Na3Sr3GaAs4 (P63mc, no. 186); an optimally tuned hybrid (PBE-based, with a spin-orbit correction); calculated Eg,dir − Eg,fund (OT hybrid functional): 0.00 eV
Cs2AgTaTe4 (Fddd, no. 70); an optimally tuned hybrid (PBE-based, with a spin-orbit correction); calculated Eg,dir − Eg,fund (OT hybrid functional): 0.18 eV
SnTa2O6 (Pnma, no. 62); an optimally tuned hybrid (PBE-based, with a spin-orbit correction); calculated Eg,dir − Eg,fund (OT hybrid functional): 0.22 eV
HfSe3 (P21/m); an optimally tuned hybrid (PBE-based, with a spin-orbit correction); calculated Eg,dir − Eg,fund (OT hybrid functional): 0.39 eV
rhombohedral Al4C3; an optimally tuned hybrid (PBE-based); calculated Eg,dir − Eg,fund (OT hybrid functional): 0.73 eV; tuned fraction of short-range exact exchange: 23.8 %; quadratic spread of the Wannier function used to tune the functional: 2.04 Å²
Li7O2Br2Cl (I4/mmm, no. 139); an optimally tuned hybrid (PBE-based, with a spin-orbit correction); calculated Eg,dir − Eg,fund (OT hybrid functional): 0.19 eV
Cd3BeTe4 (I-42m); an optimally tuned hybrid (PBE-based, with a spin-orbit correction); calculated Eg,dir − Eg,fund (OT hybrid functional): 0.00 eV
Sb2Se2S (Pnma, no. 62); an optimally tuned hybrid (PBE-based, with a spin-orbit correction); calculated Eg,dir − Eg,fund (OT hybrid functional): 0.12 eV
GeSi3 (P-4m2); an optimally tuned hybrid (PBE-based, with a spin-orbit correction); calculated Eg,dir − Eg,fund (OT hybrid functional): 0.28 eV
MgGa2Te4 (I-4, no. 82); an optimally tuned hybrid (PBE-based, with a spin-orbit correction); calculated Eg,dir − Eg,fund (OT hybrid functional): 0.26 eV
Sc3RhO6 (R-3, no. 148); an optimally tuned hybrid (PBE-based, with a spin-orbit correction); calculated Eg,dir − Eg,fund (OT hybrid functional): 0.00 eV
CuInSiS4 (I-4, no. 82); an optimally tuned hybrid (PBE-based, with a spin-orbit correction); calculated Eg,dir − Eg,fund (OT hybrid functional): 0.07 eV